Computed values

According to DFT-HSE06, the (001) surface of NdY3S6 (P21/m) (10.6 Å film) has a largest atomic spin magnetic moment of 2.845 Bohr magnetons.
According to TM, CuAsF5 (C2/c, no. 15) has a net spin magnetic moment per cell of 4 Bohr magnetons and a largest atomic spin magnetic moment of 0.756 Bohr magnetons.